* initially unpassivated rhodium (100) surface with nitrogen adsorbed to an areal density of 3.5 atoms/nm², lateral cell area of 1.15 nm²: r2SCAN+rVV10 (remark: from a provisional projection; its electronic state is in doubt) average N–Rh ICOHP of added N bonded to 4 Rh -3.65 eV, avg. N-Rh bond order from ICOBI, added N on 4 Rh 0.55